Calculated properties

With r²SCAN, we obtain for tetragonal PdPt$_{6}$In [P4/mmm] an avg. Bader vol. (Pd) of 13.7 Å³, an avg. Bader vol. (Pt) of 16.5 Å³ and an avg. Bader vol. (In) of 12.5 Å³.
Calculations on Mg3Rh3Bi [R-3m] with r²SCAN yield a N(E$_{F}$) with SOC of 0.47 per eV per atom.
With r2SCAN+rVV10, we obtain for trigonal CsSrScBr$_{6}$ [P$\bar{3}$1c] an electron DOS effective mass of 22 m0, a conduction band effective density of states N$_{c}$ at room temperature of 2.5e+21 cm^-3, an energy separation to the next conduction band of 0.00 eV, a hole effective mass of 19 m0, a valence band DOS mass of 18 m0 and an effective density of states in the valence band at room temperature of 2e+21 cm^-3.
Calculations on orthorhombic Fe$_{2}$Pd$_{5}$Zn [Pbam] with r²SCAN yield a maximum spin moment within an atomic sphere of 3.50 μB and an energy of the lowest competing magnetic order relative to the lowest altermagnetic order of -43 meV per magnetic atom.